Calculated properties

Within GGA-PBE, Al3Ir (11-20) (space group P6_3/mmc, hexagonal) (10.7 Å thin film) is found to have a density of states within about 0.2 eV of the Fermi level of 0.237 states/eV per atom.
RuCo (110) (space group P4/mmm, tetragonal) (10.8 Å thin film) was studied in GGA-PBE, where its density of states within about 0.2 eV of the Fermi level equals 1.601 states/eV per atom, its spin polarisation near the Fermi level equals -2.07 % and its largest spin moment on one atom equals 1.030 μB.
Within GGA-PBE, GaInLi3 (11-20) (space group R3m, rhombohedral) (4.6 Å thin film) (remark: doubtful) is found to have a density of states within about 0.2 eV of the Fermi level of 0.363 states/eV per atom.
Within r²SCAN, C11b NbSi2 is found to have a density of states within about 0.2 eV of the Fermi level of 0.288 states/eV per atom and a mean Fermi velocity of 7.233 10⁵ m/s.